Calculated properties

Task: estimate the PET-OMat-S (machine-learned potential) result for ordered Hf0.25Zr0.75O2 (space group P-4m2) (+1.2% uniaxial strain along [001]).
Answer: energy difference ΔE with respect to the unstrained lattice 1.221 meV/atom and uniaxial stress (tension positive) 2.798 GPa

Q: What does EAM (force field) give for ordered W0.8Mo0.2 (space group Fmmm) (-0.5% biaxial strain in the (100) plane)?
A: The energy difference ΔE with respect to the unstrained lattice is 1.380 meV/atom and the mean biaxial stress (tension positive) is -2.804 GPa.

Q: What does r2SCAN meta-GGA give for luzonite-type In0.25Ga0.75As (-1.2% biaxial strain in the (001) plane) (remark: doubtful: it includes the strain energy of another functional's geometry)?
A: The energy difference ΔE with respect to the unstrained lattice is 3.194 meV/atom.

Task: estimate the r2SCAN meta-GGA result for Cd4HgSe5 (space group P3m1) (+2.4% biaxial strain in the (0001) plane).
Answer: energy difference ΔE with respect to the unstrained lattice 7.898 meV/atom and mean biaxial stress (tension positive) 1.894 GPa

Task: estimate the GGA-PBEsol result for AlNbO8Zr2 (space group I-4) (-3% uniaxial strain along [001]).
Answer: energy difference ΔE with respect to the unstrained lattice 9.721 meV/atom and uniaxial stress (tension positive) -9.763 GPa

Task: estimate the GGA-PBE result for ordered Sc0.8In0.2N (space group R-3m) (+0.8% biaxial strain in the (0001) plane).
Answer: energy difference ΔE with respect to the unstrained lattice 1.947 meV/atom and mean biaxial stress (tension positive) 3.478 GPa

Task: estimate the PBE+D3(BJ) result for ordered In0.5Ga0.5Se (space group R3m) (+2% biaxial strain in the (0001) plane).
Answer: energy difference ΔE with respect to the unstrained lattice 5.360 meV/atom and mean biaxial stress (tension positive) 1.578 GPa

Q: What does PET-OMat-S (machine-learned potential) give for cubic BP (-1.5% uniaxial strain along [111], other dimensions held)?
A: The energy difference ΔE with respect to the unstrained lattice is 3.102 meV/atom and the uniaxial stress (tension positive) is -5.772 GPa.